PBEsol + dilute-defect thermodynamics with r2SCAN vibrations gives interstitial zirconium in orthorhombic ZrSi$_{2}$ (Cmcm) (lowest-energy non-dumbbell interstitial found, in an open site) (remark: not checked against measurements) a log10 of the equilibrium defect site fraction (per lattice site) at 400 °C, on-stoichiometry of -42.5, a base-10 logarithm of the equilibrium number of defects per lattice site at 400 °C in off-stoichiometric material with 0.2 at.% excess silicon of -48.9 and a base-10 logarithm of the equilibrium number of defects per lattice site at 400 °C in off-stoichiometric material with 0.2 at.% excess zirconium of -28.6.
PBEsol + dilute-defect thermodynamics with r2SCAN vibrations gives interstitial aluminum in trigonal Ni$_{2}$Al$_{3}$ (P$\bar{3}$m1) (lowest-energy non-dumbbell interstitial found, in an open site) (remark: not checked against measurements) a log10 of the equilibrium defect site fraction (per lattice site) at 400 °C, on-stoichiometry of -4.2, a base-10 logarithm of the equilibrium number of defects per lattice site at 400 °C in off-stoichiometric material with 0.2 at.% excess aluminum of -3.5 and a base-10 logarithm of the equilibrium number of defects per lattice site at 400 °C in off-stoichiometric material with 0.2 at.% excess nickel of -5.1.
RPBE + dilute-defect thermodynamics with r2SCAN vibrations predicts that Si on Lu's site in LuSi (Cmcm) (remark: not checked against measurements) has a log10 of the equilibrium defect site fraction (per lattice site) at 400 °C, on-stoichiometry of -16.5, a base-10 logarithm of the equilibrium number of defects per lattice site at 400 °C in off-stoichiometric material with 0.2 at.% excess lutetium of -38.1 and a base-10 logarithm of the equilibrium number of defects per lattice site at 400 °C in off-stoichiometric material with 0.2 at.% excess silicon of -2.7.
PBEsol + dilute-defect thermodynamics with r2SCAN vibrations predicts that the aluminum vacancy in orthorhombic Al$_{6}$Re (Cmcm) (Wyckoff multiplicity 8, site symmetry ..m) (remark: the same calculation in r2SCAN missed its lab check on diffusion in compounds) has a log10 of the equilibrium defect site fraction (per lattice site) at 400 °C, on-stoichiometry of -17.5, a base-10 logarithm of the equilibrium number of defects per lattice site at 400 °C in off-stoichiometric material with 0.2 at.% excess aluminum of -18.6 and a base-10 logarithm of the equilibrium number of defects per lattice site at 400 °C in off-stoichiometric material with 0.2 at.% excess rhenium of -16.2.
PBEsol + dilute-defect thermodynamics with r2SCAN vibrations gives the aluminum vacancy in trigonal Pd$_{2}$Al$_{3}$ (P$\bar{3}$m1) (site symmetry -3m., multiplicity 1) (remark: the same calculation in r2SCAN missed its lab check on diffusion in compounds) a log10 of the equilibrium defect site fraction (per lattice site) at 400 °C, on-stoichiometry of -15.6, a base-10 logarithm of the equilibrium number of defects per lattice site at 400 °C in off-stoichiometric material with 0.2 at.% excess aluminum of -16.0 and a base-10 logarithm of the equilibrium number of defects per lattice site at 400 °C in off-stoichiometric material with 0.2 at.% excess palladium of -15.2.
PBEsol + dilute-defect thermodynamics with r2SCAN vibrations predicts that interstitial silicon in hexagonal TaSi$_{2}$ (P6$_{2}$22) (lowest-energy non-dumbbell interstitial found, in an open site) (remark: not checked against measurements) has a log10 of the equilibrium defect site fraction (per lattice site) at 400 °C, on-stoichiometry of -30.1, a base-10 logarithm of the equilibrium number of defects per lattice site at 400 °C in off-stoichiometric material with 0.2 at.% excess silicon of -23.7 and a base-10 logarithm of the equilibrium number of defects per lattice site at 400 °C in off-stoichiometric material with 0.2 at.% excess tantalum of -36.7.
r2SCAN + dilute-defect thermodynamics with r2SCAN vibrations predicts that interstitial Al in Mo3Al (Pm-3n) (in an open site, not as a dumbbell, lowest such form found) (remark: not checked against measurements) has a log10 of the equilibrium defect site fraction (per lattice site) at 400 °C, on-stoichiometry of -49.3, a base-10 logarithm of the equilibrium number of defects per lattice site at 400 °C in off-stoichiometric material with 0.2 at.% excess aluminum of -44.3 and a base-10 logarithm of the equilibrium number of defects per lattice site at 400 °C in off-stoichiometric material with 0.2 at.% excess molybdenum of -54.3.
RPBE + dilute-defect thermodynamics with r2SCAN vibrations gives Si vacancy in RuSi (Pm-3m) (remark: the same calculation in r2SCAN missed its lab check on diffusion in compounds) a log10 of the equilibrium defect site fraction (per lattice site) at 400 °C, on-stoichiometry of -4.3, a base-10 logarithm of the equilibrium number of defects per lattice site at 400 °C in off-stoichiometric material with 0.2 at.% excess ruthenium of -2.4 and a base-10 logarithm of the equilibrium number of defects per lattice site at 400 °C in off-stoichiometric material with 0.2 at.% excess silicon of -6.2.
r2SCAN + dilute-defect thermodynamics with r2SCAN vibrations predicts that interstitial platinum in trigonal Pt$_{2}$Al$_{3}$ (P$\bar{3}$m1) (lowest-energy non-dumbbell interstitial found, in an open site) (remark: not checked against measurements) has a log10 of the equilibrium defect site fraction (per lattice site) at 400 °C, on-stoichiometry of -10.7, a base-10 logarithm of the equilibrium number of defects per lattice site at 400 °C in off-stoichiometric material with 0.2 at.% excess aluminum of -17.1 and a base-10 logarithm of the equilibrium number of defects per lattice site at 400 °C in off-stoichiometric material with 0.2 at.% excess platinum of -2.5.
RPBE + dilute-defect thermodynamics with r2SCAN vibrations gives Ti vacancy in Al2Ti (Cmmm) (with the a axis shorter than b) (remark: the same calculation in r2SCAN missed its lab check on diffusion in compounds) a log10 of the equilibrium defect site fraction (per lattice site) at 400 °C, on-stoichiometry of -9.3, a base-10 logarithm of the equilibrium number of defects per lattice site at 400 °C in off-stoichiometric material with 0.2 at.% excess aluminum of -5.9 and a base-10 logarithm of the equilibrium number of defects per lattice site at 400 °C in off-stoichiometric material with 0.2 at.% excess titanium of -12.7.
r2SCAN + dilute-defect thermodynamics with r2SCAN vibrations predicts that interstitial Ni in Ni3Si (Pm-3m) (Ni-Ni dumbbell on Ni's site, oriented about ⟨100⟩) (remark: not checked against measurements; uses lower magnetic states in which it wasn't relaxed) has a log10 of the equilibrium defect site fraction (per lattice site) at 400 °C, on-stoichiometry of -23.6, a base-10 logarithm of the equilibrium number of defects per lattice site at 400 °C in off-stoichiometric material with 0.2 at.% excess nickel of -22.5 and a base-10 logarithm of the equilibrium number of defects per lattice site at 400 °C in off-stoichiometric material with 0.2 at.% excess silicon of -24.7.
RPBE + dilute-defect thermodynamics with r2SCAN vibrations gives the aluminum vacancy in tetragonal Al$_{3}$V (I4/mmm) (DO22 phase, 4-fold site with -4m2 symmetry) (remark: the same calculation in r2SCAN missed its lab check on diffusion in compounds) a log10 of the equilibrium defect site fraction (per lattice site) at 400 °C, on-stoichiometry of -13.3, a base-10 logarithm of the equilibrium number of defects per lattice site at 400 °C in off-stoichiometric material with 0.2 at.% excess aluminum of -15.2 and a base-10 logarithm of the equilibrium number of defects per lattice site at 400 °C in off-stoichiometric material with 0.2 at.% excess vanadium of -11.9.
PBEsol + dilute-defect thermodynamics with r2SCAN vibrations gives a rhodium vacancy in cubic Rh (Fm$\bar{3}$m) (remark: the same calculation in r2SCAN missed its lab check on diffusion in compounds, but not in pure metals) a log10 of the equilibrium defect concentration per lattice site at 400 °C of -14.4.
r2SCAN + dilute-defect thermodynamics with r2SCAN vibrations gives interstitial aluminum in cubic Al$_{3}$Lu (Pm$\bar{3}$m) (lowest-energy non-dumbbell interstitial found, in an open site) (remark: not checked against measurements) a log10 of the equilibrium defect site fraction (per lattice site) at 400 °C, on-stoichiometry of -12.6, a base-10 logarithm of the equilibrium number of defects per lattice site at 400 °C in off-stoichiometric material with 0.2 at.% excess aluminum of -10.2 and a base-10 logarithm of the equilibrium number of defects per lattice site at 400 °C in off-stoichiometric material with 0.2 at.% excess lutetium of -15.6.
r2SCAN + dilute-defect thermodynamics with r2SCAN vibrations predicts that the hafnium vacancy in orthorhombic HfAl (Cmcm) (remark: this method missed its lab check on diffusion in compounds) has a log10 of the equilibrium defect site fraction (per lattice site) at 400 °C, on-stoichiometry of -21.6, a base-10 logarithm of the equilibrium number of defects per lattice site at 400 °C in off-stoichiometric material with 0.2 at.% excess aluminum of -18.1 and a base-10 logarithm of the equilibrium number of defects per lattice site at 400 °C in off-stoichiometric material with 0.2 at.% excess hafnium of -25.0.
r2SCAN + dilute-defect thermodynamics with r2SCAN vibrations predicts that Os vacancy in Os2Al3 (I4/mmm) (remark: this method missed its lab check on diffusion in compounds; uses lower magnetic states in which it wasn't relaxed) has a log10 of the equilibrium defect site fraction (per lattice site) at 400 °C, on-stoichiometry of -13.8, a base-10 logarithm of the equilibrium number of defects per lattice site at 400 °C in off-stoichiometric material with 0.2 at.% excess aluminum of -8.9 and a base-10 logarithm of the equilibrium number of defects per lattice site at 400 °C in off-stoichiometric material with 0.2 at.% excess osmium of -18.7.
r2SCAN + dilute-defect thermodynamics with r2SCAN vibrations gives interstitial niobium in tetragonal Al$_{3}$Nb (I4/mmm) (D022-type, most favourable hollow-site position identified, excluding dumbbell configurations) (remark: not checked against measurements) a log10 of the equilibrium defect site fraction (per lattice site) at 400 °C, on-stoichiometry of -51.0, a base-10 logarithm of the equilibrium number of defects per lattice site at 400 °C in off-stoichiometric material with 0.2 at.% excess aluminum of -61.8 and a base-10 logarithm of the equilibrium number of defects per lattice site at 400 °C in off-stoichiometric material with 0.2 at.% excess niobium of -42.9.
r2SCAN + dilute-defect thermodynamics with r2SCAN vibrations gives interstitial Al in Al3Zr (Pm-3m) (in an open site, not as a dumbbell, lowest such form found) (remark: not checked against measurements) a log10 of the equilibrium defect site fraction (per lattice site) at 400 °C, on-stoichiometry of -24.2, a base-10 logarithm of the equilibrium number of defects per lattice site at 400 °C in off-stoichiometric material with 0.2 at.% excess aluminum of -23.1 and a base-10 logarithm of the equilibrium number of defects per lattice site at 400 °C in off-stoichiometric material with 0.2 at.% excess zirconium of -25.3.
r2SCAN + dilute-defect thermodynamics with r2SCAN vibrations predicts that the aluminum vacancy in cubic RhAl (Pm$\bar{3}$m) (remark: this method missed its lab check on diffusion in compounds) has a log10 of the equilibrium defect site fraction (per lattice site) at 400 °C, on-stoichiometry of -7.7, a base-10 logarithm of the equilibrium number of defects per lattice site at 400 °C in off-stoichiometric material with 0.2 at.% excess aluminum of -13.1 and a base-10 logarithm of the equilibrium number of defects per lattice site at 400 °C in off-stoichiometric material with 0.2 at.% excess rhodium of -2.4.
r2SCAN + dilute-defect thermodynamics with r2SCAN vibrations gives Ru on Si's site paired with interstitial Si in orthorhombic Ru$_{2}$Si (Pnma) (most stable of the geometries considered) (remark: not checked against measurements) a log10 of the equilibrium defect site fraction (per lattice site) at 400 °C, on-stoichiometry of -23.7, a base-10 logarithm of the equilibrium number of defects per lattice site at 400 °C in off-stoichiometric material with 0.2 at.% excess ruthenium of -22.1 and a base-10 logarithm of the equilibrium number of defects per lattice site at 400 °C in off-stoichiometric material with 0.2 at.% excess silicon of -25.3.
RPBE + dilute-defect thermodynamics with r2SCAN vibrations gives Si vacancy in Mo3Si (Pm-3n) (remark: the same calculation in r2SCAN missed its lab check on diffusion in compounds) a log10 of the equilibrium defect site fraction (per lattice site) at 400 °C, on-stoichiometry of -20.5, a base-10 logarithm of the equilibrium number of defects per lattice site at 400 °C in off-stoichiometric material with 0.2 at.% excess molybdenum of -14.3 and a base-10 logarithm of the equilibrium number of defects per lattice site at 400 °C in off-stoichiometric material with 0.2 at.% excess silicon of -26.8.
PBEsol + dilute-defect thermodynamics with r2SCAN vibrations gives a hafnium-on-aluminum antisite in tetragonal Al$_{3}$Hf (I4/mmm) (DO22 phase, 4-fold site with -4m2 symmetry) (remark: not checked against measurements) a log10 of the equilibrium defect site fraction (per lattice site) at 400 °C, on-stoichiometry of -11.9, a base-10 logarithm of the equilibrium number of defects per lattice site at 400 °C in off-stoichiometric material with 0.2 at.% excess aluminum of -22.0 and a base-10 logarithm of the equilibrium number of defects per lattice site at 400 °C in off-stoichiometric material with 0.2 at.% excess hafnium of -5.7.
r2SCAN + dilute-defect thermodynamics with r2SCAN vibrations predicts that the silicon vacancy in orthorhombic PdSi (Pnma) (remark: this method missed its lab check on diffusion in compounds) has a log10 of the equilibrium defect site fraction (per lattice site) at 400 °C, on-stoichiometry of -6.5, a base-10 logarithm of the equilibrium number of defects per lattice site at 400 °C in off-stoichiometric material with 0.2 at.% excess palladium of -2.4 and a base-10 logarithm of the equilibrium number of defects per lattice site at 400 °C in off-stoichiometric material with 0.2 at.% excess silicon of -9.8.
RPBE + dilute-defect thermodynamics with r2SCAN vibrations predicts that Al on Ru's site paired with interstitial Ru in cubic RuAl (Pm$\bar{3}$m) (most stable of the geometries considered) (remark: not checked against measurements; uses lower magnetic states in which it wasn't relaxed) has a log10 of the equilibrium defect site fraction (per lattice site) at 400 °C, on-stoichiometry of -34.9, a base-10 logarithm of the equilibrium number of defects per lattice site at 400 °C in off-stoichiometric material with 0.2 at.% excess aluminum of -32.5 and a base-10 logarithm of the equilibrium number of defects per lattice site at 400 °C in off-stoichiometric material with 0.2 at.% excess ruthenium of -37.2.